When Ga4Al2N5Sb (space group Pm) is calculated with GGA-PBEsol (remark: doubtful), the density of states within about 0.4 eV of the Fermi level is 0.107 states/eV per atom. We ran PET-OMat-S (machine-learned potential) on TaNb3P4 (space group C2, monoclinic) (+1.5% biaxial strain parallel to (001)) (remark: without LO-TO splitting) and found that its highest zone-center phonon is 379 cm-1. When BaCaIr2O6 (space group P4/mmm) (at 3 GPa) is calculated with GGA-PBE, the lattice constant a is 5.739 Å, the lattice constant c is 3.858 Å, the density is 8.595 g/cm³, the mean distance to the nearest neighbour is 2.139 Å and the mean distance from the Ir site to its 6 nearest neighbours is 2.006 Å. We ran r2SCAN+rVV10 on PbMgSe2 (space group P-6m2, hexagonal) and found that its formation energy is -0.8 eV/atom. We ran MACE-MPA-0+D3(BJ) (machine-learned potential) on a 2D slab of manganese(II) chloride and found that its mean in-plane Young's modulus of the sheet is 24.71 N/m. We ran GGA-PBE on Ba2CuS3 (space group P-6) (remark: doubtful: the average over energy may be far from the value at the Fermi level itself, and can even change the other way) and found that its density of states within about 0.2 eV of the Fermi level is 0.664 states/eV per atom and its spin polarisation near the Fermi level is -39.45 %. When GaAl2BAs4 (space group Cm, monoclinic) is calculated with HSE06@PBE, the calculated band gap is 0.7 eV. When a 2D slab of Sn2GeZnO4 is calculated with GGA-PBEsol, the lowest optical phonon at the zone centre (negative if imaginary) is -111.1 cm⁻¹. We ran GGA-PBE on ZrIr2 (space group Fd-3m, cubic) and found that its density of states within about 0.2 eV of the Fermi level is 0.936 states/eV per atom. We ran GGA-PBEsol on Na2SrSnO4 (space group P-6m2, hexagonal) and found that its electron effective mass is 0.44 m_e. When a 2D slab of HfZrTiSe6 is calculated with r2SCAN+rVV10, the ionization potential is 5.7 eV. When moissanite-6H (silicon carbide) (P63mc symmetry prior to optimization) is calculated with GGA-PBE (remark: doubtful: it includes the strain energy of another functional's geometry), the formation energy is -0.3 eV/atom. In the lab, SiC (P63mc) shows a formation enthalpy of -0.338 eV/atom (6H, 298 K).